Computed values

Compound  System  Functional  pre-kick F-Hf surface-attachment bond length [Å]  Bader charge on the kicked F atom before the kick [e]  pre-recoil average Bader net charge of the hafnium atoms bonded to it [e]
hydroxylated monoclinic HfO2(001), with 7.6 bridging OH per nm², then modified (added HF: 0.9 per nm²)  recoil ejection of F from the surface, kick along the outward normal to the F atom, which has 1 F-Hf bond to the surface and lies 0.08 Å below the highest atom, 1.06 nm² cell at 0 K  DFT-r2SCAN  1.99  -0.76  2.67